Simulation summary

the PbCdSSe(11-20) surface in #156 (slab thickness = 6.1 Å) was studied in r2SCAN, where its ionization energy equals 5.06 eV.

Within HSE06, the point defect Cl_O (next to 1 Se and 1 V) in VSeO4 in #14 (x_Cl = 6.25%) is found to have a calculated energy gap between occupied and unoccupied states of 0.000 eV, a M_tot per cell of 5 μB and a maximum spin magnetic moment on a single atom of 1.433 μB.